Calculated properties

According to r2SCAN+rVV10, K2Cu2Te5 in Cmcm has a nearest neighbours (Cu–Cu) of 2.51 Å, a nearest neighbours (Cu–Te) of 2.59 Å, a nearest neighbours (Te–Te) of 2.82 Å and a nearest neighbours (K–Te) of 3.61 Å.
At the r2SCAN meta-GGA level, triclinic SnFeLa4 in P-1, triclinic shows a states at the Fermi level per eV per atom of its element (La 5d) of 0.69, a states at the Fermi level per eV per atom of its element (La 4f) of 0.081, a states at the Fermi level per eV per atom of its element (Fe 3d) of 0.47, a states at the Fermi level per eV per atom of its element (Sn 5s) of 0.023 and a states at the Fermi level per eV per atom of its element (Sn 5p) of 0.20.
According to r2SCAN shifted to the HSE06 gap, monoclinic BaO2 (barium peroxide) in C2/c, monoclinic has a refractive index at 589 nm (at 38° from a) of 1.83, a refractive index at 589 nm (at 50° from c) of 1.89 and a refractive index at 589 nm (along b) of 1.91. In the lab, BaO2 (I4/mmm) shows a refractive index of 1.775 (at 589 nm, middle principal value).
At the r2SCAN+rVV10 level, monoclinic C8H12Li2N2O13 in P2_1/m, monoclinic shows an elastic constant (C44) of 33.9 GPa, an elastic constant (C55) of 19.4 GPa, an elastic constant (C66) of 14.5 GPa, an elastic constant (C15) of 7.0 GPa, an elastic constant (C25) of 22.7 GPa and an elastic constant (C35) of 24.1 GPa.
According to r2SCAN+rVV10, triclinic C9H13CuN4S4 in P-1, triclinic has a nearest neighbours (C–H) of 1.08 Å, a nearest neighbours (C–N) of 1.29 Å, a nearest neighbours (C–S) of 1.73 Å and a nearest neighbours (Cu–N) of 1.89 Å.
According to r2SCAN meta-GGA, hexagonal Ga3Ni2Gd in P6/mmm, hexagonal has a plasma frequency of 4.58 eV, a rms Fermi velocity of 5.23 ×10⁵ m/s, a resistivity times mean free path of 13.2 ×10⁻¹⁶ Ω m², a lowest plasma frequency of 4.42 eV, a highest plasma frequency of 4.88 eV and a resistivity times mean free path along best axis of 12.2 ×10⁻¹⁶ Ω m².
At the r2SCAN meta-GGA level, Ba3SrSi2 in Pmc21 shows a distance to the next valence band of 0.13 eV.
At the r2SCAN+rVV10 level, the 121Sb nuclear gamma resonance (NGR) spectrum of monoclinic InBa2SbAs in P2_1/m, monoclinic shows an isomer shift against InSb (Sb) of 0.32 mm/s, a quadrupole coupling (Sb) of 7.60 mm/s, a field gradient Vzz (Sb) of -17.3 ×10²¹ V/m² and a field gradient's asymmetry (Sb) of 0.67.
According to r2SCAN meta-GGA, tetragonal Pd5ZrCa4 in P4/mmm, tetragonal has a field gradient Vzz (Zr) of 5.49 ×10²¹ V/m², a field gradient's asymmetry (Zr) of 0.00, a quadrupole coupling size (Zr) of 23.3 MHz and a highest NQR line (Zr) of 7.00 MHz.
According to r2SCAN meta-GGA, monoclinic CuPd4Ti in C2/m, monoclinic has a states at the Fermi level per eV per atom of its element (Ti 3d) of 0.80, a states at the Fermi level per eV per atom of its element (Pd 4d) of 0.21 and a states at the Fermi level per eV per atom of its element (Cu 3d) of 0.11.
At the r2SCAN shifted to the HSE06 gap level, orthorhombic TiCuBaSe3 in Cmcm, orthorhombic shows a calculated onset above band gap of 0.35 eV, an onset of direct absorption at 10 per μm of 2.12 eV, a direct absorption at 589 nm of 9.0 per μm and an efficiency of an ideal solar cell 0.5 μm thick by direct absorption of 21.5 %.
According to r2SCAN meta-GGA, monoclinic TiAs2O7 (titanium pyroarsenate) in P2_1/c, monoclinic has a bulk over shear modulus of 0.84, a longitudinal sound speed of 4.65 km/s, a transverse sound speed of 3.15 km/s, a mean sound speed of 3.44 km/s, a Debye temperature of 427 K and a minimum lattice thermal conductivity of 1.1 W/(m K).
According to r2SCAN+U, tetragonal MoVGaO6 in P4_2nm, tetragonal has a net magnetic moment of 0.0 μB per atom.
According to r2SCAN+rVV10, monoclinic Sn4GeS6 in Cc, monoclinic has a volume of 28 Å³ per atom.
According to r2SCAN meta-GGA, tetragonal Al2Er3 in P4_2/mnm, tetragonal has a resistivity times mean free path along worst axis of 58.1 ×10⁻¹⁶ Ω m².
At the r2SCAN meta-GGA level, monoclinic Cs2PtSe2O6 in C2/m, monoclinic shows a hole mass (along b) of 3.2 m_e.